Computed values

CsCl-type FeSi, (111) in-plane biaxial strain of +1.5% by HSE06 hybrid DFT (remark: doubtful: the k-mesh, or the interpolation on it, may be too coarse) => average DOS within approximately ±0.2 eV of the Fermi level 0.049 states/eV per atom
La5SbBi4 (I4/m, No. 87), -1% strain applied along the [001] axis by DFT (PBEsol) => average DOS within approximately ±0.2 eV of the Fermi level 0.149 states/eV per atom, energy relative to the unstrained structure 1.523 meV atom⁻¹, stress along the uniaxial loading direction (positive for tension) -1.409 GPa
PtSnNbTe6 (R3, No. 146), (0001) in-plane biaxial strain of -2% by r2SCAN+SOC => average DOS within approximately ±0.2 eV of the Fermi level 0.455 states/eV per atom
MoAg2Br6 (R-3, No. 148) by rev-vdW-DF2 => average DOS within approximately ±0.2 eV of the Fermi level 0.522 states/eV per atom, spin polarisation near the Fermi level 99.86 %, maximum atom-resolved spin moment 1.776 Bohr magnetons
Ni2AlB2 (Cmmm) by DFT-LDA => average DOS within approximately ±0.2 eV of the Fermi level 0.242 states/eV per atom
PuSi (Fm-3m, No. 225) by r2SCAN meta-GGA (remark: not the ground state) => average DOS within approximately ±0.2 eV of the Fermi level 2.990 states/eV per atom, average Fermi velocity 1.617 10⁵ m/s, spin polarisation near the Fermi level 61.08 %, maximum atom-resolved spin moment 4.837 Bohr magnetons, structural energy difference relative to the Pnma form 531.4 meV atom⁻¹
hexagonal WC (P-6m2, No. 187), +1.5% strain applied along the [11-20] axis by HSE12s => average DOS within approximately ±0.2 eV of the Fermi level 0.095 states/eV per atom, energy relative to the unstrained structure 5.122 meV atom⁻¹, stress along the uniaxial loading direction (positive for tension) 10.52 GPa
Bi2O2Te (I4/mmm), +2.4% biaxial strain in the (100) plane by r2SCAN+SOC => average DOS within approximately ±0.2 eV of the Fermi level 0.067 states/eV per atom
NiPd2PtGe4 (Pm, No. 6), +4.5% strain applied along the [001] axis by SOGGA => average DOS within approximately ±0.2 eV of the Fermi level 0.322 states/eV per atom, energy relative to the unstrained structure 11.20 meV atom⁻¹, stress along the uniaxial loading direction (positive for tension) 5.225 GPa
Co5MoTaW (Cm, No. 8) by r2SCAN meta-GGA => average DOS within approximately ±0.2 eV of the Fermi level 0.942 states/eV per atom, arithmetic mean of the Voigt and Reuss shear moduli 87.44 GPa, E_VRH 237.3 GPa, νH 0.357, longitudinal sound velocity vl (polycrystalline) 5.544 km/s, polycrystalline transverse sound velocity 2.616 km/s
Sn3Te4 (C2/m, No. 12) by DFT-LDA => average DOS within approximately ±0.2 eV of the Fermi level 0.548 states/eV per atom
GaRu2U2 (P4/mbm, No. 127) by r2SCAN meta-GGA => average DOS within approximately ±0.2 eV of the Fermi level 1.391 states/eV per atom